Calculated properties

Within HSE06 hybrid DFT, substitutional Bi on the La site (BiLa) in hexagonal La2O3 (charge +1, spin 1/2, about C3v symmetry, nucleus: La with 7 O at 2.35 to 2.74 Å, 3.58 Å from the atom with the most spin, mean of 3 alike) (remark: this charge is never the stable one; the isotropic part lacks core polarization) is found to have an isotropic HFCC for lanthanum-139 of -4.22 MHz and an anisotropic ¹³⁹La hyperfine coupling constant b (A∥ = a + 2b) of 0.19 MHz.